Computed values

bare amorphous Al2O3, reaction Ru(tmm)(CO)3 → Ru(tmm)(CO)2* + CO (Ru(tmm)(CO)3 = tricarbonyl(trimethylenemethane)ruthenium), 1.11 nm² cell
functional: optB88-vdW//r²SCAN+rVV10
remark: r2SCAN+rVV10 missed its lab check on barriers; one patch of a glass that a learned potential made
transition-state energy (relative to the separated reactants): -0.12 eV